Q: What does LDA+U give for monoclinic Cu1 O3 Si1 (P21/m) (remark: not the ground state)?
A: The maximum spin magnetic moment on a single atom is 0.675 Bohr magnetons.

Task: estimate the DFT-r2SCAN result for aluminum substituting for arsenic in monoclinic manganese arsenide Mn3As (P21/m) (1 out of 8) (remark: doubtful).
Answer: maximum spin magnetic moment on a single atom 4.049 Bohr magnetons

Q: What does DFT-r2SCAN give for tetragonal vanadium molybdenum tantalum oxide VMoTaO6 (100) (P-421m) (film thickness 7.1 Å) (remark: doubtful: differences from other cells or methods may come from unequal k-meshes, smearings or other settings)?
A: The maximum spin magnetic moment on a single atom is 1.305 Bohr magnetons.

Q: What does r2SCAN0 give for Mo substituting for Sn in SrSnO3 (Imma) (1 in 8) (remark: doubtful: differences from other cells or methods may come from unequal k-meshes, smearings or other settings)?
A: The maximum spin magnetic moment on a single atom is 1.268 Bohr magnetons.

Q: What does DFT-r2SCAN give for NiCr2TiO6 (R3)?
A: The maximum spin magnetic moment on a single atom is 2.590 Bohr magnetons.

Task: estimate the optPBE-vdW result for rhombohedral As3 H4 Mn1 N1 S6 (R3).
Answer: maximum spin magnetic moment on a single atom 4.255 Bohr magnetons

Q: What does optB88-vdW give for XA-type Fe2CoSi (110) (film thickness 7.8 Å)?
A: The maximum spin magnetic moment on a single atom is 2.634 Bohr magnetons.

Q: What does PBEsol+SOC give for germanium substituting for oxygen (site 3 of 4) in orthorhombic tantalum vanadium oxide TaVO5 (Pnma) (1 out of 20) (remark: doubtful: differences from other cells or methods may come from unequal k-meshes, smearings or other settings)?
A: The maximum spin magnetic moment on a single atom is 1.579 Bohr magnetons.